Computed values

Calculations on In₄Pd₆SnPb (C2/m, No. 12) (under biaxial strain of +1% in the (100) plane) with r2SCAN yield a calculated bandgap of 0.0 eV.